Calculated properties

formula	space group	case	functional	remark	result
amorphous InGaZnO4	-	O atom (bonded to 2 In and 1 Ga; 3.64 Å from the defect) at interstitial H (charge -1; as H on metal; nearest metals In at 1.7 Å, Ga at 1.9 Å, Ga at 2.9 Å, In at 3.4 Å and In at 3.5 Å)	r2SCAN	not checked against measurements; a learned potential made the glass; usually not the lowest form at this charge; without the cell's charged background, about 0.2 eV higher per unit of positive charge; with the core hole its sign may differ	initial-state O 1s binding-energy shift (relative to its element's mean in the defect-free film) -0.12 eV; initial-state O 1s binding-energy shift (relative to the same atom without the defect) 0.03 eV
Ti(NH2)I2* dissociation into TiI2* and NH2* on the N/Ti-terminated TiN(100) surface	-	-	harmonic transition-state theory on RPBE//rev-vdW-DF2	-	log10 of the forward rate constant in s⁻¹ (200 °C) -1.9; log10 of the forward rate constant in s⁻¹ (300 °C) 0.6; log10 of the forward rate constant in s⁻¹ (400 °C) 2.4; log10 of the backward rate constant in s⁻¹ (300 °C, per site at unit coverages) 9.7
HfO2, o-phase, Pbca, antipolar	-	epitaxially strained to the (001) plane of the polar phase at -1% biaxial strain, in its own lowest-energy orientation	r2SCAN+rVV10	-	volume per cation site 32.61 Å³; mean in-plane stress (positive if tensile) -3.3 GPa
4H-SiC	P63mc	Sr on C's site, on the 2a site with 4 Si neighbours at a mean 1.89 Å	DD-RSH-CAM	-	distance from the Sr atom to its nearest neighbour, Si (charge +2) 2.53 Å; displacement of the Sr atom from the lattice site (charge +2) 0.93 Å; distance from the Sr atom to its nearest neighbour, Si (charge +1) 2.52 Å; displacement of the Sr atom from the lattice site (charge +1) 0.90 Å; distance from the Sr atom to its nearest neighbour, C (charge -1) 2.51 Å; displacement of the Sr atom from the lattice site (charge -1) 0.89 Å
amorphous oxide with a metal composition of In:Ga:Zn = 3:1:2	-	O atom (bonded to 3 In and 1 Zn at 2.01 to 2.23 Å), defect-free quenched configuration #4	r2SCAN	such values missed their lab check; a learned potential made the glass	quadrupole coupling C_Q of ¹⁷O -1.68 MHz; field-gradient asymmetry η 0.48
Al(CH3)2I adsorbed on Cu(111)	-	-	optB88-vdW//rev-vdW-DF2	the same calculation in rev-vdW-DF2 missed its lab check on binding energies	harmonic free energy of adsorption at 10 Pa (200 °C) -0.36 eV; harmonic free energy of adsorption at 10 Pa (300 °C) -0.10 eV; harmonic free energy of adsorption at 10 Pa (400 °C) 0.15 eV
hydroxylated (101) surface of α-cristobalite SiO2 with 4.9 single silanol groups nm⁻²	-	etch step (*O)2SiF2 + HF(g) + HF(g) → (*O)SiF3 + *OH + HF(g) (HF breaking the Si-O back bond, with a second HF as the proton's relay; once the site has reacted with 1 HF), cell area 1.63 nm²	rev-vdW-DF2//r2SCAN+rVV10	r2SCAN+rVV10 missed its lab check on barriers; a higher saddle may lie on the way	activation barrier (from the adsorbed state) 1.49 eV; transition-state energy (relative to the separated reactants) 0.19 eV; reverse barrier (from the adsorbed products) 0.96 eV
Co(acac)2 adsorbed on Co(0001)	-	acac: acetylacetonate	detailed balance with unit sticking on r2SCAN+rVV10//rev-vdW-DF2	the same calculation in rev-vdW-DF2 missed its lab check on binding energies; its magnetic state may differ from rev-vdW-DF2's; may be bound too weakly, as this method favours another spin	log10 of the desorption rate constant in s⁻¹ (200 °C) -7.2; log10 of the desorption rate constant in s⁻¹ (300 °C) -2.3; log10 of the desorption rate constant in s⁻¹ (400 °C) 1.2
free pair of neutral oxygen and chromium atoms	-	lowest-energy state found, separate α and β spatial orbitals	scalar-relativistic r2SCAN	-	expectation value of S² (0.4 Å apart) 0.00; expectation value of S² (0.45 Å apart) 0.00; expectation value of S² (0.5 Å apart) 2.00; expectation value of S² (0.6 Å apart) 2.00; expectation value of S² (0.7 Å apart) 2.00; expectation value of S² (0.8 Å apart) 2.00
a-InZnO (In:Zn = 1:1)	-	In atom (bonded to 5 O and 1 H; to 6 O without the defect; 2.02 Å from the defect) at an O vacancy holding two H (charge 0; as two H on metals; the missing O was bonded to 3 In and 1 Zn; nearest metals Zn at 1.9 Å, In at 2.1 Å, In at 2.2 Å, In at 2.7 Å and Zn at 3.2 Å)	r2SCAN	such values missed their lab check, which had only other elements; a learned potential made the glass	quadrupole coupling C_Q of ¹¹⁵In -140 MHz; field-gradient asymmetry η 0.37
clean InP(110)	-	reaction Mg (adatom) + In (top layer) → Mg (top layer) + In (adatom) (an adatom's exchange into the top layer), 1.47 nm² cell	transition-state theory on r2SCAN+rVV10	not checked against measurements; its electronic state is in doubt	log10 of the rate constant of crossing the barrier in s⁻¹ (400 °C) 6.6; log10 of the rate constant of crossing the barrier in s⁻¹ (550 °C) 7.8; log10 of the rate constant of crossing the barrier in s⁻¹ (700 °C) 8.6
gas-phase dissociative ionization e⁻ + ZnEt → Zn⁺ + C2H5 + 2 e⁻	-	-	r2SCAN-D4//ωB97X-D3(BJ)	not checked against measurements	thermochemical threshold energy at 0 K 9.90 eV
Si-O acid hydrolysis of Si(NHSiH3)(OSiH3)(OH)-OSiH3 (SiON cluster model) by H3O⁺(aq)	-	3 additional explicit water molecules, 1 M etchant, associative mechanism	ωB97M-V/SMD//B3LYP-D4	this method missed its lab check	Gibbs energy of the fourth transition state relative to the separated reactants (Si-O breaks, 25 °C) 55.3 kJ/mol; Gibbs energy of the product complex relative to the separated reactants (25 °C) 44.7 kJ/mol
amorphous oxide with a metal composition of In:Ga:Zn = 2:1:2	-	O atom (neighbours Ga at 1.85 Å (which has 3 O), In at 2.09 Å (4 O), In at 2.10 Å (6 O); 2.98 Å from the defect) at an O vacancy (charge +1; the missing O was bonded to 1 In, 1 Ga and 1 Zn; nearest metals Ga at 1.9 Å, Zn at 2.1 Å, Zn at 2.6 Å, In at 3.0 Å and Ga at 3.7 Å)	LAK on r2SCAN geometries	a learned potential made the glass; this form is never the stable one in HSE06	net s spin on the atom (in its PAW sphere) 0.007 electrons; net p spin on the atom (in its PAW sphere) 0.059 electrons
clean ruthenium (0001) surface	-	reaction [C5H14NSi]* + Hf(NEtMe)4 → NEtMe* + [C5H14NSi]Hf(NEtMe)3* (Hf(NEtMe)4 = tetrakis(ethylmethylamido)hafnium) at a full inhibitor layer of (dimethylamino)trimethylsilane (bound by SiMe3(NMe2) → SiC5H14N* + ½ H2; 1.9 per nm²), 10 Pa gas pressure, 1.57 nm² cell	transition-state theory on r2SCAN+rVV10	not checked against measurements; from a constrained structure, not a true saddle; with estimated vibrations	log10 of the prefactor of the reaction from the adsorbed state in s⁻¹ (250 °C) 9.7; log10 of the rate constant of the reaction from the adsorbed state in s⁻¹ (250 °C) -15.3
clean α-Al2O3(0001) surface	-	F atom (bonded to C; F-C 1.33 Å; one of 3 alike) of intact adsorbed hexafluorobutadiene, adsorbed at a surface density of 0.73 × 10¹⁴ per cm²	r2SCAN on r2SCAN+rVV10 geometries	-	Bader charge of F (ground state) -0.66 e; Bader charge of F (with the core hole, counting its charge) 0.06 e; adsorbate's gain of Bader electrons with the core hole (which overstates the charge transfer) 0.22; range of the initial-state F 1s shifts over the like atoms (highest less lowest) 0.41 eV
free pair of neutral cesium and bismuth atoms	-	pair potential normalized to the Coulomb repulsion of the bare nuclei, lowest electronic state obtained	scalar-relativistic r2SCAN	not checked against measurements; lacks spin-orbit coupling, which matters here	screening function (1.2 Å apart) 0.00328; screening function (1.3 Å apart) 0.00245; screening function (1.4 Å apart) 0.00185; screening function (1.5 Å apart) 0.00140; screening function (1.6 Å apart) 0.00105; screening function (1.8 Å apart) 0.000589
one oxygen atom introduced into the amorphous W2N structure	-	single-cell value, topmost saddle of the optimal percolation path, neighbors W (1.94 Å), W (1.97 Å), W (1.99 Å)	r2SCAN	a learned potential made the glass; no mode is imaginary here, as the unstable one also moves the host	vibrational frequency of O in the fixed host (lowest of three modes) 232 cm⁻¹; vibrational frequency of O in the fixed host (middle of three modes) 644 cm⁻¹; vibrational frequency of O in the fixed host (highest of three modes) 694 cm⁻¹
monoclinic (P21/c) ZrO2 with Si on 6.25% of the cation sites and uncompensated vacancies on 3.12% of the O sites	-	stress-free, one quasi-random Zr30Si2O62 cell	r2SCAN+rVV10	-	effective coordination number of Si 3.0; mean bond length of Si 1.703 Å; effective coordination number of Zr 6.4; mean bond length of Zr 2.131 Å; effective coordination number of O 3.1; mean bond length of O 2.094 Å
Ga2O3 in the amorphous phase	-	hydroxyl's O at an O vacancy holding two H (charge +2)	r2SCAN ΔSCF	a learned potential made the glass; without the cell's charged background, about 0.2 eV higher per unit of positive charge	core-level O 1s binding-energy shift (relative to its element's mean in the defect-free film, mean over 4 sites) 1.27 eV; core-level O 1s binding-energy shift (relative to its element's mean in the defect-free film, lowest of 4 sites) 1.09 eV; core-level O 1s binding-energy shift (relative to its element's mean in the defect-free film, highest of 4 sites) 1.60 eV
In2O3 in the amorphous phase	-	In atom (neighbours O at 2.05, 2.13, 2.13, 2.28 and 2.28 Å; nearest metal In at 3.21 Å; 5.41 Å from the defect) at an O vacancy (charge +1; the missing O was bonded to 3 In; nearest metals In at 1.9 Å, In at 2.0 Å, In at 2.9 Å, In at 3.6 Å and In at 3.7 Å)	HSE06 on r2SCAN geometries	a learned potential made the glass; it may ionize in a larger cell; this form is never the stable one in HSE06	net s spin on the atom (in its PAW sphere) 0.003 electrons; net p spin on the atom (in its PAW sphere) 0.001 electrons; net d spin on the atom (in its PAW sphere) 0.000 electrons
the reaction H2O* → OH* + H* on Rh(111)	-	-	harmonic transition-state theory on rev-vdW-DF2	this method missed its lab check on barriers	log10 of the forward rate constant in s⁻¹ (200 °C) 4.4; log10 of the forward rate constant in s⁻¹ (300 °C) 5.8; log10 of the forward rate constant in s⁻¹ (400 °C) 6.7; log10 of the backward rate constant in s⁻¹ (300 °C, per site at unit coverages) 5.8; log10 of the reaction probability per collision from the gas (300 °C) -5.0
monoclinic osmium disilicide (OsSi2)	C2/m	r2SCAN-optimized geometry with lattice parameters b < c < a	r2SCAN + spin-orbit coupling + Boltzmann transport with a constant relaxation time	the same calculation in r2SCAN missed its lab check on Hall coefficients for a constant mean free path; it has a gap, or nearly one, in some functional, so may be no metal; a component's sign depends on the scattering that is assumed; so anisotropic that a polycrystal's value can lie far from the mean	ordinary weak-field Hall coefficient at 295 K (negative if electron-like) (averaged over directions) -39.7 ×10⁻¹⁰ m³/C
interstitial H2 in amorphous Ga-Zn-O (Ga:Zn = 5:1)	-	averaged over sites adjacent to voids, E_F at the CBM, relative to H2 gas	HISS	a learned potential made the glass; not checked against measurements	formation energy (charge 0, where H2 stays whole) 0.24 eV
vacuum-separated Hf0.5Zr0.5O2 (101) slab containing 8 cation planes and constructed from the non-centrosymmetric orthorhombic structure (space group Pca2_1)	-	polar c axis, alternating Hf/Zr planes, 3 × (O → 2 F) per 37 Å² surface cell on each side	r2SCAN+rVV10	not checked against measurements	mean bond length of O bound to 3 cations (at the polarization's positive face) 2.10 Å; mean Bader charge of O bound to 3 cations (at the polarization's positive face) -1.28 e
antipolar orthorhombic (Pbca) Hf0.5Zr0.5O2 with Ce on 6.25% of the cation sites	-	clamped to the polar phase's (111) plane at -1% biaxial strain, in its own lowest orientation, one quasi-random Hf15Zr15Ce2O64 cell	r2SCAN+rVV10	-	mean Bader charge of Ce 2.41 e; mean Bader charge of Hf 2.73 e; mean Bader charge of Zr 2.69 e; mean Bader charge of O -1.34 e
N2H4 on hydroxylated rutile SnO2 (110) with 4.7 on-top OH and 4.7 bridging OH groups per nm²	-	adsorbed as the whole molecule, 0.78 per square nanometre	ωB97M-V//r2SCAN+rVV10	not checked against measurements; depends on the slab's thickness	adsorption energy (negative if bound) -0.60 eV
HfF4 surface with (100) orientation	-	ligand transfer F* + AlCl(CH3)2 → Cl* + AlF(CH3)2, which hands Cl to a top Hf atom (originally bonded to 6 F), cell area 1.52 nm²	r2SCAN+rVV10	this method missed its lab check on barriers; a higher saddle may lie on the way; a lower path may exist	activation barrier (from the adsorbed state) 0.29 eV; transition-state energy (relative to the separated reactants) -1.56 eV; reverse barrier (from the adsorbed products) 0.25 eV; overall barrier (largest rise from any state to a later one, desorption included) 1.87 eV
rutile TiO2 supercell (8 formula units) containing 1 titanium vacancy and 4 F substituting for O	-	lowest-energy config. found, stress = 0, SG C2/m, ideal rutile axes a ≤ b	PBEsol	the same calculation in PBEsol on the r2SCAN+rVV10 structure missed its lab check	optical permittivity along a 5.80; optical permittivity along b 5.80; optical permittivity along c 6.36
GeS2 glass	-	one He atom, at the bottleneck of one simulation cell, centered 2.38 Å from the nearest atom of the unperturbed glass, shortest guest–host contact He···S 2.63 Å	transition-state theory on r2SCAN+rVV10	not checked against measurements; a learned potential made the glass; a lower path may be missing; uncertain by an order of magnitude or more; a real film may be far more permeable	log10 of the permeability in mol/(m s Pa) (that cell's, dilute gas, 25 °C) -16.5; log10 of the permeability in mol/(m s Pa) (that cell's, dilute gas, 200 °C) -15.0; log10 of the permeability in mol/(m s Pa) (that cell's, dilute gas, 400 °C) -14.3
P21/c monoclinic HfO2 with 6.25% La and 6.25% Al cation-site substitution and 3.12% compensating O-site vacancies	-	zero external stress, random alloy modelled by one Hf28La2Al2O62 SQS	HSE06 on r2SCAN+rVV10 geometries	not checked against measurements; the polar phase is strongly distorted	highest filled level relative to the polar Pca21 phase's (aligned at the anions) -0.14 eV; lowest empty level relative to the polar Pca21 phase's (aligned at the anions) 0.28 eV
Re adatom (single atom) on defect-free freestanding graphene	-	at the energy maximum along the penetration reaction coordinate	r2SCAN+rVV10	-	distance from the sheet's mid-plane 0.42 Å; Bader charge of Re 1.34 e; Hirshfeld moment of Re 0.29 μB; net spin moment 1 μB; shortest Re-C distance 1.93 Å; deformation energy of the sheet 13.41 eV